{"formula": "isolated slab with 8 metal-atom layers built from bulk ferroelectric Pca21 Hf0.5Zr0.5O2 in the (011) orientation", "case": "P ∥ c, alternating Hf/Zr planes, 4 H2O(ads) per face and 1 H⁺ moved (P+ face → P− face) per 37 Å²", "xc": "LDA on r2SCAN+rVV10 geometries", "remark": "not checked against measurements", "surface energy per unit area (mean of both faces, relative to the crystal and free H2O at 0 K) [J/m^2]": -0.99, "energy above the monoclinic bulk (space group P21/c), with H2O referenced to the free molecule at 0 K [meV per cation]": -247.2, "relative energy of the parent bulk polymorph, referenced to bulk monoclinic P21/c [meV per cation]": 43.3}